Calculated properties

With r2SCAN+SOC, we obtain for PtPdSi [P-62m] an electronic DOS in a window of about ±0.2 eV centered on the Fermi energy of 0.174 states/eV per atom.

Calculations on SnSi<sub>2</sub>Ge<sub>3</sub> [P3m1] (+2% (0001) biaxial strain) with DFT-LDA yield an electronic DOS in a window of about ±0.2 eV centered on the Fermi energy of 0.044 states/eV per atom.

With GGA-PBEsol, we obtain for Pb<sub>4</sub>SiC<sub>3</sub> [P3m1] an electronic DOS in a window of about ±0.2 eV centered on the Fermi energy of 0.305 states/eV per atom.

Calculations on copper monoselenide (CuSe) [Fm-3m] with PBE+D3(BJ) yield an electronic DOS in a window of about ±0.2 eV centered on the Fermi energy of 0.503 states/eV per atom and a mean carrier speed at the Fermi energy of 8.424 10⁵ m/s.

Calculations on Co<sub>2</sub>CuIn [P3m1] with GGA-PBEsol yield an electronic DOS in a window of about ±0.2 eV centered on the Fermi energy of 0.851 states/eV per atom and a max. atomic spin moment m<sub>s</sub> of 1.790 Bohr magnetons.

With DFT-LDA, we obtain for CuLi<sub>2</sub>Sn [Fm-3m] an electronic DOS in a window of about ±0.2 eV centered on the Fermi energy of 0.274 states/eV per atom and a mean carrier speed at the Fermi energy of 10.85 10⁵ m/s.

Calculations on Ba<sub>2</sub>CaOsO<sub>6</sub> [Fm-3m] with GGA-PBE (remark: not the ground state) yield an electronic DOS in a window of about ±0.2 eV centered on the Fermi energy of 0.483 states/eV per atom, a spin polarization P close to the Fermi level of 75.86 % and a max. atomic spin moment m<sub>s</sub> of 1.149 Bohr magnetons.

Calculations on TaVH [Cm] with GGA-PBE yield an electronic DOS in a window of about ±0.2 eV centered on the Fermi energy of 0.639 states/eV per atom and a mean carrier speed at the Fermi energy of 4.341 10⁵ m/s.

With vdW-DF, we obtain for Ti<sub>2</sub>Ta<sub>2</sub>NbCo<sub>5</sub> [P4/mmm] (-3% (110) biaxial strain) an electronic DOS in a window of about ±0.2 eV centered on the Fermi energy of 1.342 states/eV per atom and an average in-plane stress (tensile positive) of -6.063 GPa.

With r²SCAN, we obtain for V<sub>2</sub>MnCo [P4/mmm] (remark: doubtful) an electronic DOS in a window of about ±0.2 eV centered on the Fermi energy of 0.557 states/eV per atom, a mean carrier speed at the Fermi energy of 3.048 10⁵ m/s, a spin polarization P close to the Fermi level of 55.97 % and a max. atomic spin moment m<sub>s</sub> of 1.378 Bohr magnetons.

With GGA-PBEsol, we obtain for a sheet of WVSe2Te2 an electronic DOS in a window of about ±0.2 eV centered on the Fermi energy of 0.490 states/eV per atom.

With DFT-LDA, we obtain for Mo<sub>4</sub>IrPt<sub>2</sub>Ag [Pmm2] (+0.75% (001) biaxial strain) an electronic DOS in a window of about ±0.2 eV centered on the Fermi energy of 0.707 states/eV per atom, a strain energy of 3.229 meV per atom and an average in-plane stress (tensile positive) of 4.381 GPa.